* GaF₂(H₂O)-NHGa(OH)₂(H₂O)(aq), dash indicates the target bond, before onset of attack: B3LYP-D4/C-PCM d(Ga–N) for the bond to the leaving group 1.954 Å